Calculations on gaseous MoCl2(NCMe)⁻ (quartet, anion of: (acetonitrile)dichloromolybdenum) with PBE0-D3(BJ)//ωB97X-D3(BJ) (remark: a ground state's spin is unsure) yield an electronic energy of the doublet relative to the quartet of 0.15 eV.
Calculations on gaseous Co(EtCp)⁻ (quartet, anion of: (ethylcyclopentadienyl)cobalt) with r2SCAN-D4//ωB97X-D3(BJ) (remark: the doublet is spin-contaminated, so the true gap may differ much) yield an electronic energy of the doublet relative to the quartet of 0.35 eV.